gas-phase oxidative addition MoCp(CO)(NO) + H2O → MoHCp(OH)(CO)(NO) by transition-state theory with Eckart tunneling on CCSD(T)//ωB97X-D3(BJ) (ωB97X-V for some structures) (remark: the same calculation in ωB97M-V missed its lab check on rates; may be far slower at low pressure; its basis overbinds saddles with such heavy atoms, so the barrier is probably too low) => decadic logarithm of the reaction rate constant in cm³ per molecule per second at 100 °C in the high-pressure limit -14.5, decadic logarithm of the reaction rate constant in cm³ per molecule per second at 200 °C in the high-pressure limit -14.3, decadic logarithm of the reaction rate constant in cm³ per molecule per second at 300 °C in the high-pressure limit -14.2, decadic logarithm of the reaction rate constant in cm³ per molecule per second at 400 °C in the high-pressure limit -14.1